Computed values

Formula; System; Theory; Remark; ¹⁷O C_Q [MHz]
amorphous gallium zinc oxide with an atomic Ga:Zn ratio of 2:1; O atom (bonded to 3 Ga at 1.82 to 2.20 Å), defect-free, quenched sample 2; LAK on r²SCAN geometries; "such values missed their lab check; a learned potential made the glass; the sign means little, as η is near 1"; -4.46